formula  symmetry  system  method  calculated band gap Eg [eV]  expt.
W-Ir-Ni compound W2IrNi  Pmm2  +3% uniaxial strain along [100]  HSE  0.00  -
lanthanum gold zinc germanide (LaAuZn2Ge)  Fmm2  -  HSE  0.00  -
Rh-Cd-In compound RhCdIn  Imma  -  HSE  0.00  -
Cd2Hg3S3Se2  Imm2  +2.4% biaxial strain in the (001) plane  HSE12s  0.77  -
sphalerite-type cadmium selenide  -  +3% biaxial strain in the (111) plane, other dimensions held  PBE0  1.66  unstrained CdSe (sphalerite, F-43m): band gap 1.7 eV (300 K, direct)
Ti-Ag-Cu compound TiAgCu2  I4/mmm  on the lattice of TiRhCu2  HSE  0.00  -
As2BIn4PSb2  Cm  -2.4% biaxial strain in the (001) plane, other dimensions held  r2SCAN+D3(BJ)-ATM  0.25  -
iron aluminum silicide (Fe5Al4Si)  P4/mmm  +3% biaxial strain in the (110) plane, other dimensions held  PBEsol+DMFT  0.00  -
AlB2N3  P63mc  -1.5% biaxial strain in the (0001) plane  HSE  4.98  -
barium magnesium arsenide (BaMg2As2)  Fddd  -  HSE  1.45  -
As2Ga4InP3  R3m  -  GGA-PBEsol  0.71  -
GeNi2Si  Pmc21  -  HSE12+SOC  0.00  -